At the r2SCAN+rVV10 level, the (11$\bar{1}$) face of Ir$_{4}$Ge$_{5}$Te$_{3}$ [P1, no. 1] shows a surface energy of 1.21 J m⁻².

According to PBEsol, the (311) surface of HfTi2Mo [F-43m] has a surface energy of 2.07 J m⁻².